Formula; Case; Method; Remark; Bader charge of Co (ground state) [e]; Bader charge of Co (with the core hole, counting its charge) [e]
uncovered (111) face of CoSi₂ with a terminal silicon–cobalt–silicon trilayer; "surface Co atom (bonded to 7 Si, and to I of the adsorbate; 0.4 Å below the adsorbate-free surface's top heavy atom) beside intact adsorbed HI, surface coverage 0.91 nm⁻²"; r2SCAN on r2SCAN+rVV10 geometries; at best metastable, as a reacted form is lower; -0.76; -0.52